Relaxed structures from a DFT study of a Si vacancy near the interface of SiO2 on Si(111)

They can include metastable forms and reference structures, such as a clean host or a free molecule. Learned potentials proposed many of the starting structures, and made any amorphous part.

A periodic cell (H6O85Si181, charge +2), relaxed in r2SCAN:
272
Lattice="11.5491 0 0 0 13.3358 0 -0.2515 0.7446 30.4363" pbc="T T T"
Si 9.501 3.465 0.445
Si 7.568 0.243 0.612
O 10.657 2.277 0.576
Si 9.578 10.213 0.64
Si 0.059 6.881 0.705
Si 3.701 7.001 0.726
Si 5.598 10.304 0.675
Si 3.784 0.41 0.84
Si 2.093 3.403 0.799
Si 5.699 3.675 0.803
Si 7.676 6.774 0.836
Si 1.728 10.548 0.753
Si 7.608 2.48 1.401
Si 9.694 5.678 1.444
Si 7.581 9.112 1.358
Si 0.419 1.919 1.547
Si 1.906 5.692 1.508
Si 11.505 9.151 1.472
Si 3.651 9.274 1.497
Si 5.666 12.477 1.527
Si 1.676 12.886 1.542
Si 5.649 5.89 1.578
Si 9.29 12.329 1.579
Si 3.961 2.512 1.8
Si 7.669 2.461 3.792
Si 9.626 5.747 3.807
Si 7.636 9.119 3.755
Si 11.486 9.129 3.829
Si 3.776 9.155 3.844
Si 0.013 2.374 3.851
Si 1.896 5.756 3.863
Si 5.704 5.816 3.909
Si 1.872 12.529 3.872
Si 5.714 12.485 3.877
Si 9.562 12.455 3.875
Si 3.835 2.477 4.087
Si 9.577 1.353 4.622
Si -0.024 4.629 4.618
Si 7.664 4.689 4.593
Si 1.862 8.006 4.61
Si 9.561 7.996 4.58
Si 5.711 8.05 4.628
Si 7.614 11.314 4.628
Si 3.776 11.37 4.645
Si 11.506 11.352 4.625
Si 5.783 1.349 4.705
Si 3.807 4.714 4.745
Si 1.897 1.344 4.791
Si 5.758 1.345 7.048
Si 9.574 1.352 6.988
Si -0.04 4.665 6.98
Si 7.659 4.693 6.959
Si 1.867 8.015 6.967
Si 5.721 8.044 6.989
Si 9.562 8.013 6.959
Si 7.648 11.341 6.992
Si 3.785 11.369 7.009
Si 11.487 11.357 6.985
Si 1.878 1.351 7.116
Si 3.803 4.705 7.071
Si -0.055 6.902 7.748
Si 3.819 0.241 7.835
Si 7.67 0.221 7.796
Si 11.476 0.23 7.812
Si 1.872 3.589 7.828
Si 5.749 3.583 7.78
Si 9.571 3.579 7.759
Si 3.795 6.935 7.789
Si 7.638 6.915 7.769
Si 1.853 10.235 7.762
Si 9.572 10.233 7.776
Si 5.711 10.256 7.788
Si 5.749 3.585 10.124
Si 9.57 3.587 10.11
Si -0.046 6.916 10.116
Si 3.794 6.925 10.137
Si 7.638 6.921 10.141
Si 1.846 10.232 10.119
Si 9.571 10.248 10.145
Si 5.72 10.258 10.148
Si 7.653 13.561 10.146
Si 1.867 3.591 10.167
Si -0.085 13.567 10.169
Si 3.805 13.583 10.192
Si -0.074 2.471 10.906
Si 3.818 2.504 10.91
Si 7.665 2.453 10.9
Si 1.877 5.812 10.937
Si 5.707 5.798 10.924
Si 9.578 5.815 10.889
Si 3.78 9.147 10.897
Si 7.647 9.149 10.932
Si 1.854 12.447 10.904
Si -0.071 9.123 10.953
Si 5.731 12.468 10.966
Si 9.545 12.458 10.985
Si -0.073 2.477 13.249
Si 7.674 2.452 13.247
Si 9.593 5.823 13.237
Si 3.771 9.149 13.238
Si 1.839 12.435 13.249
Si 3.826 2.534 13.255
Si 1.886 5.813 13.297
Si 5.696 5.79 13.284
Si -0.088 9.121 13.333
Si 7.649 9.159 13.296
Si 5.721 12.472 13.329
Si 9.512 12.474 13.358
Si 1.895 1.362 13.864
Si 7.675 4.689 13.941
Si 5.727 1.395 14.034
Si -0.047 4.696 14.039
Si 5.704 8.038 13.966
Si 3.775 11.353 14.049
Si 9.581 1.379 14.134
Si 1.875 8.032 14.076
Si 9.522 8.003 14.14
Si -0.109 11.36 14.086
Si 3.779 4.721 14.202
Si 7.603 11.343 14.221
Si 1.928 1.343 16.149
Si 7.695 4.658 16.252
Si 5.69 8.043 16.281
Si 5.713 1.411 16.373
Si -0.021 4.714 16.387
Si 1.88 8.041 16.431
Si 3.736 11.345 16.396
Si 11.374 11.36 16.442
Si 9.601 1.409 16.525
Si 9.479 7.941 16.532
Si 3.773 4.73 16.648
Si 7.554 11.328 16.645
Si 1.764 10.28 17.13
Si 0.062 13.621 17.085
Si 3.801 13.585 17.056
Si 1.812 3.454 17.168
Si 5.807 3.639 17.166
Si 7.452 6.792 17.162
Si -0.04 6.929 17.187
Si 7.604 13.649 17.188
Si 9.614 3.683 17.252
Si 3.85 7.05 17.323
Si 5.556 10.158 17.297
Si 9.501 10.152 17.329
H 3.763 13.624 18.536
O 0.516 0.463 18.673
O 1.51 3.007 18.748
O 6.924 6.472 18.718
O 7.405 0.557 18.811
O 6.164 3.867 18.772
O 1.622 10.331 18.762
O 9.713 3.921 18.893
O 4.122 7.445 18.927
O 5.228 9.859 18.909
O 9.584 9.913 18.976
Si 0.148 6.835 19.519
Si 1.173 1.647 19.562
Si 6.561 5.177 19.651
H 1.18 5.845 19.905
Si 4.514 8.734 19.865
O 7.999 11.669 20.022
O 10.225 6.301 20.051
O 0.579 8.295 20.14
Si 9.505 4.845 20.219
Si 1.592 9.57 20.178
Si 8.018 13.272 20.152
O 2.513 1.1 20.284
Si 8.905 10.379 20.367
O 9.518 13.814 20.367
O 7.913 4.915 20.5
O 3.12 9.194 20.544
O 5.282 5.391 20.635
O 0.113 1.935 20.745
O 5.506 8.498 21.146
O 7.964 9.263 21.053
O 1.1 10.643 21.278
Si 10.622 0.915 21.448
O 7.171 13.707 21.424
O 4.754 1.396 21.538
O 10.148 4.187 21.533
O 10.026 10.747 21.455
Si 3.159 1.469 21.701
Si 6.677 9.206 22.031
Si -0.142 11.312 22.037
O -0.16 12.925 21.957
O 2.696 2.952 22.178
Si 5.135 5.543 22.235
Si 6.021 0.881 22.384
O 1.3 6.736 22.599
O 6.262 10.687 22.556
O 10.005 1.797 22.673
O 6.566 6.151 22.656
O 3.869 6.451 22.712
Si 10.418 3.365 22.873
O 2.658 13.774 22.864
O 5.064 4.128 23.024
H 0.497 7.111 22.965
O 6.622 2.056 23.303
O 0.399 3.449 23.315
O 5.554 13.042 23.369
O 7.046 8.475 23.453
Si 1.97 3.397 23.556
Si 2.509 6.333 23.599
O -0.04 10.905 23.595
Si 6.014 11.591 23.867
Si 6.956 6.955 23.982
Si 5.957 3.294 24.067
O 9.656 4.038 24.124
O 2.455 4.806 24.121
Si 2.259 0.703 24.406
O 8.369 6.385 24.577
O 2.288 2.292 24.713
O 7.153 4.117 24.741
O 0.713 13.626 24.651
O 4.803 11.065 24.796
O 7.331 11.726 24.826
H 9.796 13.07 24.863
Si 8.569 4.82 24.983
O 5.741 6.676 25.043
O 2.36 7.179 24.983
Si 0.698 10.584 24.978
O 2.278 10.87 24.964
O 5.012 2.818 25.297
O 0.535 9.029 25.309
O 3.249 13.243 25.399
Si 3.531 11.655 25.592
Si 11.077 13.028 25.552
Si 1.458 7.946 26.076
O 0.011 11.578 26.08
Si 7.536 11.943 26.415
O 8.963 4.704 26.557
Si 5.691 6.285 26.616
O 7.538 13.515 26.807
O 10.942 0.731 26.86
Si 5.095 3.236 26.853
O 0.347 7.112 26.94
O 8.945 11.276 26.871
O 5.742 4.71 26.974
O 7.02 7.001 27.153
O 2.455 8.613 27.17
O 6.368 11.234 27.24
O 3.76 11.437 27.183
O 4.33 6.794 27.292
Si 0.09 1.975 27.485
O 3.634 3.221 27.541
O 5.984 2.164 27.664
O 8.587 2.347 27.727
O 10.922 3.35 27.666
Si 9.307 3.773 27.804
O 10.634 9.361 27.799
Si 7.337 1.339 27.904
O 1.53 1.805 28.032
Si 3.732 8.094 28.019
O 4.887 9.217 28.037
Si 5.024 10.822 27.994
O 9.473 7.032 28.064
Si 10.913 7.768 28.057
Si 9.302 10.25 28.07
O 8.064 9.214 28.237
Si 7.97 7.6 28.274
Si 2.771 2.653 28.756
O 9.097 4.446 29.247
O 7.339 0.764 29.414
O 9.446 11.107 29.436
O 0.032 7.581 29.51
O 3.322 7.715 29.524
O 5.106 11.359 29.507
O 3.523 1.54 29.644
O 2.093 3.854 29.598
O 7.299 7.181 29.667
H 1.512 11.276 29.696
H 5.254 4.372 29.761

A periodic cell (H6O85Si181, charge +1, net moment 1 μB), relaxed in r2SCAN:
272
Lattice="11.5491 0 0 0 13.3358 0 -0.2515 0.7446 30.4363" pbc="T T T"
Si 7.578 0.206 0.639
Si 9.702 3.427 0.578
Si 0.037 6.893 0.726
Si 3.718 7.006 0.731
Si 9.552 10.238 0.654
Si 5.593 10.309 0.686
Si 1.715 10.493 0.723
Si 3.793 0.395 0.822
Si 2.033 3.46 0.755
Si 5.729 3.642 0.801
Si 7.659 6.768 0.84
O 0.54 0.613 1.076
Si 7.582 9.107 1.337
Si 0.144 2.228 1.443
Si 7.685 2.456 1.384
Si 1.904 5.729 1.498
Si 9.679 5.688 1.477
Si 11.469 9.152 1.474
Si 3.649 9.269 1.494
Si 9.414 12.4 1.512
Si 5.666 12.494 1.52
Si 1.729 12.802 1.493
Si 5.645 5.86 1.571
Si 3.908 2.519 1.752
Si 7.619 9.148 3.741
Si 7.664 2.469 3.781
Si 11.505 2.461 3.816
Si 9.603 5.788 3.832
Si 11.473 9.148 3.83
Si 3.758 9.17 3.842
Si 1.84 12.531 3.846
Si 9.541 12.474 3.837
Si 1.882 5.778 3.858
Si 5.691 5.828 3.904
Si 5.699 12.496 3.871
Si 3.811 2.493 4.047
Si 9.569 1.363 4.61
Si 7.648 4.697 4.59
Si 11.501 4.677 4.634
Si 1.845 8.024 4.609
Si 9.537 8.034 4.584
Si 5.701 8.068 4.614
Si 7.618 11.348 4.613
Si 3.757 11.391 4.63
Si 11.474 11.376 4.614
Si 1.849 1.376 4.715
Si 5.759 1.368 4.678
Si 3.79 4.725 4.731
Si 5.739 1.362 7.024
Si 9.56 1.366 6.975
Si -0.055 4.691 6.99
Si 7.644 4.706 6.956
Si 1.854 8.03 6.966
Si 9.547 8.035 6.961
Si 5.707 8.058 6.977
Si 3.766 11.382 6.996
Si 7.627 11.354 6.976
Si 11.47 11.372 6.974
Si 1.849 1.369 7.059
Si 3.788 4.715 7.059
Si 7.65 0.235 7.778
Si 11.462 0.246 7.798
Si 3.792 0.262 7.804
Si 1.856 3.597 7.811
Si 5.732 3.596 7.772
Si 9.556 3.591 7.754
Si 3.782 6.946 7.78
Si 7.622 6.929 7.763
Si 11.477 6.925 7.752
Si 1.836 10.251 7.755
Si 5.696 10.271 7.778
Si 9.553 10.254 7.771
Si 5.737 3.596 10.117
Si 9.558 3.599 10.105
Si -0.057 6.932 10.117
Si 3.785 6.935 10.129
Si 7.626 6.933 10.135
Si 1.834 10.244 10.112
Si 5.704 10.268 10.138
Si 9.558 10.262 10.139
Si 7.639 13.575 10.132
Si 3.789 0.263 10.169
Si 1.857 3.598 10.154
Si 11.456 13.581 10.157
Si -0.085 2.482 10.9
Si 3.805 2.514 10.903
Si 7.652 2.463 10.894
Si 1.865 5.821 10.926
Si 5.696 5.808 10.919
Si 9.566 5.826 10.885
Si -0.085 9.138 10.949
Si 3.767 9.157 10.891
Si 7.633 9.162 10.924
Si 1.844 12.46 10.896
Si 5.715 12.48 10.95
Si 9.532 12.473 10.974
Si -0.079 2.485 13.244
Si 7.666 2.461 13.243
Si 9.585 5.831 13.233
Si 3.763 9.155 13.232
Si 1.835 12.444 13.242
Si 3.819 2.54 13.25
Si 1.879 5.819 13.289
Si 5.691 5.797 13.281
Si -0.095 9.132 13.329
Si 7.641 9.168 13.288
Si 5.712 12.483 13.317
Si 9.507 12.484 13.35
Si 1.888 1.37 13.862
Si 7.668 4.695 13.942
Si 5.719 1.401 14.03
Si -0.055 4.704 14.036
Si 5.695 8.046 13.958
Si 3.769 11.358 14.043
Si 9.573 1.387 14.127
Si 1.866 8.037 14.069
Si 9.513 8.011 14.132
Si -0.115 11.37 14.079
Si 3.771 4.728 14.195
Si 7.594 11.353 14.208
Si 1.926 1.348 16.149
Si 7.697 4.662 16.257
Si 5.689 8.048 16.275
Si 5.714 1.414 16.373
Si -0.024 4.718 16.386
Si 1.879 8.042 16.425
Si 3.739 11.347 16.392
Si 11.379 11.366 16.438
Si 9.601 1.413 16.521
Si 9.476 7.947 16.526
Si 3.772 4.735 16.643
Si 7.554 11.334 16.637
Si 3.799 13.587 17.05
Si 1.765 10.279 17.12
Si 0.059 13.627 17.082
Si 1.809 3.46 17.166
Si 5.803 3.642 17.161
Si 7.448 6.797 17.157
Si -0.045 6.934 17.184
Si 7.605 13.651 17.185
Si 9.614 3.681 17.259
Si 3.849 7.052 17.317
Si 5.558 10.159 17.293
Si 9.501 10.159 17.315
H 3.761 13.621 18.53
O 0.509 0.469 18.675
O 6.918 6.48 18.716
O 7.418 0.556 18.814
O 1.506 3.013 18.75
O 6.155 3.873 18.771
O 1.635 10.317 18.757
O 9.729 3.908 18.906
O 4.128 7.442 18.925
O 5.242 9.853 18.91
O 9.59 9.917 18.965
Si 0.163 6.826 19.513
Si 1.173 1.651 19.56
Si 6.562 5.182 19.644
H 1.205 5.84 19.883
Si 4.53 8.726 19.864
O 8.009 11.668 20.03
O 10.253 6.28 20.073
O 0.599 8.282 20.146
Si 9.512 4.833 20.229
Si 1.61 9.56 20.173
Si 8.028 13.271 20.155
O 2.519 1.106 20.274
Si 8.916 10.374 20.359
O 9.524 13.819 20.384
O 7.918 4.919 20.485
O 3.138 9.192 20.547
O 5.295 5.393 20.647
O 0.123 1.933 20.756
O 7.982 9.252 21.044
O 5.525 8.485 21.148
O 1.117 10.64 21.268
O 10.041 10.737 21.446
O 7.178 13.703 21.427
Si 10.636 0.911 21.461
O 4.762 1.381 21.538
O 10.11 4.174 21.568
Si 3.166 1.46 21.694
Si 6.704 9.18 22.034
Si -0.128 11.3 22.028
O -0.149 12.914 21.958
O 2.715 2.942 22.183
Si 5.168 5.524 22.25
Si 6.021 0.858 22.389
O 1.339 6.707 22.609
O 6.293 10.655 22.577
O 10.034 1.785 22.701
O 6.607 6.116 22.668
O 3.905 6.432 22.74
O 2.655 13.76 22.848
Si 10.426 3.359 22.902
O 5.1 4.104 23.028
H 0.529 7.069 22.97
O 6.62 2.015 23.33
O 0.418 3.47 23.297
O 5.545 13.004 23.35
O 7.096 8.438 23.445
Si 1.984 3.383 23.56
Si 2.541 6.306 23.62
O -0.025 10.876 23.582
Si 6.028 11.57 23.876
Si 6.993 6.924 23.994
Si 5.976 3.27 24.085
O 2.491 4.778 24.137
O 9.694 4.008 24.186
Si 2.259 0.674 24.392
O 8.39 6.344 24.619
O 0.718 13.584 24.641
O 2.274 2.262 24.709
O 7.187 4.072 24.761
O 4.816 11.035 24.8
O 7.335 11.737 24.839
H 9.805 13.029 24.86
Si 8.592 4.782 25.044
O 5.76 6.664 25.038
O 2.373 7.145 25.005
Si 0.713 10.544 24.964
O 2.292 10.838 24.953
O 5.016 2.822 25.313
O 0.549 8.989 25.289
O 3.258 13.216 25.374
Si 11.085 12.979 25.548
Si 3.539 11.629 25.587
Si 1.466 7.922 26.088
O 0.022 11.529 26.069
Si 7.546 11.955 26.431
O 8.968 4.661 26.626
Si 5.703 6.295 26.617
O 7.57 13.528 26.815
O 10.971 0.669 26.861
Si 5.125 3.248 26.867
O 8.95 11.27 26.876
O 5.77 4.723 26.973
O 0.351 7.101 26.957
O 7.022 7.03 27.146
O 2.459 8.609 27.17
O 3.759 11.43 27.178
O 4.336 6.799 27.282
O 6.367 11.261 27.253
Si 0.149 1.917 27.442
O 3.667 3.244 27.554
O 10.989 3.298 27.586
O 6.037 2.188 27.662
O 8.642 2.32 27.821
O 10.631 9.351 27.79
Si 7.366 1.332 27.94
Si 9.395 3.732 27.861
O 1.595 1.763 27.972
Si 3.743 8.098 28.019
O 4.898 9.22 28.017
Si 5.024 10.827 28.002
O 9.469 7.023 28.061
Si 10.909 7.762 28.069
Si 9.308 10.25 28.085
Si 7.971 7.602 28.284
O 8.068 9.215 28.252
Si 2.785 2.65 28.745
O 9.36 4.353 29.337
O 7.309 0.728 29.428
O 9.46 11.107 29.441
O 0.013 7.583 29.525
O 3.34 7.721 29.523
O 5.085 11.355 29.513
O 3.545 1.544 29.626
O 2.05 3.832 29.564
O 7.304 7.159 29.667
H 1.499 11.176 29.665
H 5.289 4.372 29.755

A periodic cell (H6O85Si181, charge +1, net moment 1 μB), relaxed in r2SCAN:
272
Lattice="11.5491 0 0 0 13.3358 0 -0.2515 0.7446 30.4363" pbc="T T T"
Si 7.793 0.185 0.648
Si 9.543 3.622 0.562
Si 1.987 3.465 0.737
Si 0.036 6.853 0.722
Si 3.765 6.95 0.731
Si 1.826 10.24 0.713
Si 9.627 10.231 0.661
Si 5.623 10.339 0.691
Si 3.631 0.333 0.809
Si 5.677 3.561 0.806
Si 7.62 6.844 0.835
O 11.482 12.881 1.121
Si 7.606 9.17 1.346
Si 7.67 2.444 1.386
Si 11.481 2.613 1.439
Si 1.916 5.722 1.49
Si 9.613 5.795 1.482
Si 11.497 9.069 1.483
Si 3.762 9.174 1.523
Si 1.545 12.447 1.481
Si 9.874 12.425 1.485
Si 5.705 12.529 1.49
Si 5.662 5.798 1.566
Si 3.817 2.461 1.747
Si 7.627 9.144 3.748
Si 7.66 2.456 3.782
Si 11.481 2.483 3.8
Si 9.59 5.786 3.84
Si 11.481 9.121 3.841
Si 1.828 12.471 3.836
Si 5.705 12.485 3.843
Si 9.589 12.463 3.828
Si 1.88 5.76 3.853
Si 5.689 5.805 3.901
Si 3.778 9.14 3.865
Si 3.793 2.469 4.039
Si 9.571 1.353 4.604
Si 7.644 4.682 4.597
Si 11.494 4.683 4.649
Si 1.855 8.001 4.615
Si 5.718 8.044 4.624
Si 9.538 8.025 4.597
Si 3.77 11.373 4.619
Si 7.637 11.355 4.579
Si 1.823 1.346 4.659
Si 5.751 1.352 4.665
Si 3.785 4.703 4.725
Si 11.48 11.339 4.659
Si 1.835 1.352 7.019
Si 5.735 1.353 7.013
Si 9.564 1.361 6.97
Si -0.058 4.694 7
Si 7.645 4.694 6.961
Si 1.861 8.016 6.971
Si 5.718 8.043 6.984
Si 9.548 8.028 6.972
Si 11.477 11.349 7.004
Si 3.775 11.373 6.986
Si 7.643 11.356 6.953
Si 3.787 4.701 7.053
Si 7.651 0.232 7.769
Si 11.461 0.235 7.796
Si 3.784 0.256 7.785
Si 1.852 3.58 7.796
Si 5.73 3.583 7.769
Si 9.558 3.584 7.757
Si 3.789 6.932 7.78
Si 7.628 6.915 7.774
Si 11.481 6.924 7.764
Si 1.852 10.236 7.763
Si 9.55 10.245 7.78
Si 5.71 10.266 7.761
Si 1.856 3.585 10.143
Si 5.736 3.586 10.115
Si 9.558 3.591 10.108
Si -0.056 6.926 10.126
Si 3.788 6.924 10.129
Si 7.628 6.923 10.143
Si 1.841 10.233 10.117
Si 5.711 10.263 10.126
Si 9.556 10.254 10.146
Si 7.639 13.569 10.125
Si 3.784 0.256 10.155
Si 11.456 13.573 10.155
Si -0.085 2.474 10.899
Si 3.803 2.505 10.898
Si 7.652 2.455 10.893
Si 1.867 5.809 10.923
Si 5.697 5.797 10.921
Si 9.568 5.818 10.891
Si 3.776 9.148 10.889
Si 7.633 9.153 10.928
Si 1.844 12.452 10.892
Si 5.713 12.475 10.939
Si -0.082 9.133 10.953
Si 9.53 12.467 10.972
Si -0.079 2.479 13.244
Si 3.817 2.533 13.246
Si 7.665 2.454 13.242
Si 9.585 5.825 13.239
Si 3.767 9.148 13.231
Si 1.834 12.438 13.24
Si 1.88 5.81 13.287
Si 5.691 5.789 13.283
Si -0.096 9.126 13.332
Si 7.639 9.161 13.292
Si 5.71 12.477 13.309
Si 9.505 12.479 13.348
Si 1.887 1.363 13.86
Si 7.667 4.688 13.944
Si 5.717 1.394 14.026
Si -0.055 4.697 14.036
Si 5.696 8.036 13.964
Si 3.768 11.352 14.038
Si 9.573 1.38 14.127
Si 1.868 8.03 14.066
Si 9.512 8.005 14.137
Si -0.117 11.366 14.078
Si 3.771 4.72 14.195
Si 7.591 11.347 14.206
Si 1.925 1.343 16.146
Si 7.694 4.656 16.26
Si 5.688 8.04 16.281
Si 5.711 1.407 16.368
Si -0.025 4.713 16.386
Si 1.879 8.037 16.424
Si 3.735 11.341 16.388
Si 11.374 11.362 16.438
Si 9.6 1.407 16.522
Si 9.472 7.942 16.534
Si 3.772 4.729 16.644
Si 7.549 11.329 16.635
Si 3.797 13.581 17.048
Si 1.761 10.275 17.118
Si 0.059 13.621 17.082
Si 1.809 3.455 17.164
Si 5.801 3.634 17.163
Si 7.444 6.788 17.168
Si -0.046 6.929 17.182
Si 7.601 13.646 17.183
Si 9.613 3.676 17.257
Si 3.846 7.046 17.322
Si 5.552 10.155 17.291
Si 9.496 10.156 17.321
H 3.759 13.616 18.528
O 0.515 0.463 18.674
O 1.507 3.01 18.748
O 6.912 6.463 18.726
O 7.411 0.552 18.811
O 6.152 3.858 18.774
O 1.628 10.319 18.754
O 9.726 3.905 18.903
O 4.125 7.438 18.93
O 5.229 9.854 18.908
O 9.582 9.927 18.973
Si 0.15 6.828 19.511
Si 1.175 1.648 19.558
Si 6.557 5.163 19.654
H 1.187 5.841 19.897
Si 4.519 8.728 19.864
O 7.995 11.671 20.045
O 10.233 6.286 20.058
O 0.583 8.287 20.14
Si 9.509 4.832 20.225
Si 1.597 9.561 20.171
Si 8.024 13.275 20.154
O 2.522 1.107 20.276
Si 8.908 10.379 20.368
O 9.526 13.812 20.368
O 7.916 4.9 20.493
O 3.124 9.189 20.545
O 0.121 1.932 20.75
O 5.288 5.363 20.659
O 5.513 8.497 21.149
O 7.974 9.254 21.051
O 1.104 10.64 21.267
O 7.185 13.729 21.426
Si 10.629 0.912 21.451
O 4.765 1.4 21.539
O 10.031 10.741 21.457
O 10.134 4.186 21.558
Si 3.169 1.475 21.693
Si 6.692 9.19 22.036
Si -0.134 11.306 22.033
O -0.155 12.92 21.96
O 2.714 2.962 22.166
Si 5.157 5.52 22.26
Si 6.027 0.879 22.389
O 1.333 6.754 22.599
O 6.292 10.67 22.578
O 10.012 1.791 22.68
O 6.596 6.122 22.661
O 3.897 6.441 22.734
Si 10.426 3.358 22.891
O 2.662 13.78 22.852
H 0.533 7.14 22.962
O 5.082 4.118 23.073
O 6.621 2.036 23.333
O 0.416 3.431 23.303
O 5.555 13.022 23.35
O 7.068 8.447 23.45
Si 1.987 3.396 23.548
Si 2.528 6.335 23.609
O -0.022 10.894 23.589
Si 6.032 11.586 23.878
Si 6.984 6.929 23.987
Si 5.981 3.279 24.111
O 2.455 4.806 24.119
O 9.696 4.021 24.168
Si 2.277 0.703 24.399
O 8.397 6.365 24.589
O 2.32 2.292 24.701
O 0.73 13.635 24.654
O 7.195 4.092 24.765
O 4.82 11.055 24.803
O 7.339 11.752 24.843
H 9.816 13.051 24.83
Si 8.602 4.807 25.023
O 5.766 6.643 25.041
O 2.369 7.171 24.997
Si 0.716 10.576 24.975
O 2.295 10.867 24.958
O 0.554 9.023 25.31
O 5.054 2.809 25.356
O 3.27 13.238 25.382
Si 11.086 13.022 25.539
Si 3.546 11.651 25.592
Si 1.467 7.939 26.092
O 0.028 11.576 26.071
Si 7.552 11.975 26.434
O 8.986 4.716 26.602
Si 5.715 6.286 26.624
O 10.922 0.727 26.839
O 7.573 13.551 26.812
Si 5.142 3.24 26.91
O 0.348 7.112 26.949
O 8.96 11.3 26.881
O 5.794 4.716 27.006
O 7.027 7.041 27.144
O 2.466 8.606 27.181
O 3.766 11.441 27.182
O 4.343 6.794 27.277
O 6.373 11.282 27.259
Si 0.101 1.968 27.439
O 3.677 3.25 27.582
O 10.96 3.352 27.642
O 6.023 2.169 27.733
O 8.618 2.381 27.776
O 10.642 9.363 27.783
Si 7.388 1.347 27.949
O 1.566 1.806 27.911
Si 9.359 3.796 27.857
Si 3.757 8.094 28.018
O 4.909 9.223 28
Si 5.031 10.831 28
O 9.464 7.048 28.064
Si 10.91 7.773 28.066
Si 9.324 10.269 28.079
O 8.074 9.244 28.236
Si 7.968 7.632 28.28
Si 2.745 2.656 28.734
O 9.251 4.441 29.317
O 7.443 0.73 29.434
O 9.495 11.11 29.443
O 0.013 7.577 29.52
O 3.372 7.712 29.524
O 5.086 11.346 29.516
O 3.436 1.511 29.623
O 2.015 3.841 29.552
O 7.285 7.215 29.664
H 1.595 10.958 29.655
H 5.26 4.319 29.758
